Simulation summary

MgZnSnO4 (I-42d)
functional: DFT (r2SCAN)
density ρ: 5.64 g/cm³
decomposition energy ΔE_d (compound minus competing phases): -14 meV/atom
cohesive energy: 4.68 eV per atom

tetragonal SrPbF4 (P4/mmm)
functional: r²SCAN+rVV10
density ρ: 6.22 g/cm³
decomposition energy ΔE_d (compound minus competing phases): 5 meV/atom
cohesive energy: 4.86 eV per atom

Ba5Ta2O10 (C2)
functional: DFT (r2SCAN)
density ρ: 7.20 g/cm³
cohesive energy: 6.37 eV per atom

rhombohedral InHfS2 (R3m)
functional: DFT (r2SCAN)
density ρ: 6.27 g/cm³
decomposition energy ΔE_d (compound minus competing phases): 70 meV/atom
cohesive energy: 4.95 eV per atom
electronic DOS g(E_F): 0.42 per eV per atom

tetragonal ThMnAsN (P4/nmm)
functional: DFT (r2SCAN)
density ρ: 8.20 g/cm³
decomposition energy ΔE_d (compound minus competing phases): -167 meV/atom
cohesive energy: 5.64 eV per atom

monoclinic sodium cuprate(III) (C2/m)
functional: r²SCAN+U
density ρ: 4.34 g/cm³
decomposition energy ΔE_d (compound minus competing phases): -62 meV/atom

monoclinic ordered Ni4Zn3Sn0.5Ge0.5 (C2/m)
functional: DFT (r2SCAN)
density ρ: 9.00 g/cm³
decomposition energy ΔE_d (compound minus competing phases): 43 meV/atom
cohesive energy: 3.53 eV per atom
electronic DOS g(E_F): 0.43 per eV per atom

SiTe (Cmc21)
functional: vdW-DF-cx
density ρ: 4.73 g/cm³
decomposition energy ΔE_d (compound minus competing phases): 35 meV/atom

tetragonal Bi2NiO4 (P4/ncc)
functional: r²SCAN+U
density ρ: 8.78 g/cm³
decomposition energy ΔE_d (compound minus competing phases): 72 meV/atom

KZr2O2N (P-3m1)
functional: DFT (r2SCAN)
density ρ: 5.49 g/cm³
decomposition energy ΔE_d (compound minus competing phases): 60 meV/atom
cohesive energy: 6.25 eV per atom
electronic DOS g(E_F): 0.23 per eV per atom

Sc5ZrN4 (P63/mmc)
functional: r²SCAN+rVV10
density ρ: 4.46 g/cm³
decomposition energy ΔE_d (compound minus competing phases): 37 meV/atom
cohesive energy: 6.40 eV per atom
electronic DOS g(E_F): 0.39 per eV per atom

Hf2Zr5B4N4 (R3m)
functional: DFT (r2SCAN)
density ρ: 8.38 g/cm³
cohesive energy: 7.14 eV per atom
electronic DOS g(E_F): 0.234 per eV per atom

tetragonal Ni2Pd5 (I4/mmm)
functional: DFT (r2SCAN)
density ρ: 11.21 g/cm³
decomposition energy ΔE_d (compound minus competing phases): 27 meV/atom
cohesive energy: 4.25 eV per atom
electronic DOS g(E_F): 1.09 per eV per atom

tetragonal Co3Ni4ZnGa4 (P4/mmm)
functional: DFT (r2SCAN)
density ρ: 8.91 g/cm³
decomposition energy ΔE_d (compound minus competing phases): 44 meV/atom
cohesive energy: 4.05 eV per atom
electronic DOS g(E_F): 0.58 per eV per atom

Pd7B4 (P21/c)
functional: DFT (r2SCAN)
density ρ: 9.59 g/cm³
decomposition energy ΔE_d (compound minus competing phases): 49 meV/atom
cohesive energy: 5.06 eV per atom
electronic DOS g(E_F): 0.20 per eV per atom

rocksalt lanthanum monophosphide
functional: DFT (r2SCAN)
density ρ: 5.04 g/cm³
decomposition energy ΔE_d (compound minus competing phases): -235 meV/atom
cohesive energy: 5.48 eV per atom
experimental value: density 5.18 g/cm³ (cubic), cohesive energy 1050 kJ/mol (heats of formation)

hexagonal Rb2ZnSiH6 (P6_3mc)
functional: DFT (r2SCAN)
density ρ: 2.18 g/cm³
decomposition energy ΔE_d (compound minus competing phases): 43 meV/atom
cohesive energy: 2.35 eV per atom

orthorhombic GdBeScO4 (Pnma)
functional: DFT (r2SCAN)
density ρ: 5.92 g/cm³
cohesive energy: 6.76 eV per atom

Li6Ca2PbO6 (R-3)
functional: DFT (r2SCAN)
density ρ: 4.26 g/cm³
decomposition energy ΔE_d (compound minus competing phases): 78 meV/atom
cohesive energy: 4.37 eV per atom

rhombohedral CsLaTe2 (R-3m)
functional: DFT (r2SCAN)
density ρ: 4.98 g/cm³
cohesive energy: 4.06 eV per atom

hexagonal ZnRe3N6 (P6_3/mcm)
functional: DFT (PBEsol)
density ρ: 10.62 g/cm³
decomposition energy ΔE_d (compound minus competing phases): 32 meV/atom
electronic DOS g(E_F): 0.18 per eV per atom

tetragonal Ba2Ti7O10 (I4/mmm)
functional: DFT (r2SCAN)
density ρ: 5.27 g/cm³
decomposition energy ΔE_d (compound minus competing phases): 96 meV/atom
cohesive energy: 6.32 eV per atom
electronic DOS g(E_F): 0.39 per eV per atom

orthorhombic La2GdHfO5N (Cmc2_1)
functional: DFT (r2SCAN)
density ρ: 7.38 g/cm³
decomposition energy ΔE_d (compound minus competing phases): 66 meV/atom
cohesive energy: 7.06 eV per atom

orthorhombic ordered ZnSn0.5Ge0.5N2 (Pmn2_1)
functional: r²SCAN+rVV10
density ρ: 6.39 g/cm³
decomposition energy ΔE_d (compound minus competing phases): 10 meV/atom
cohesive energy: 4.00 eV per atom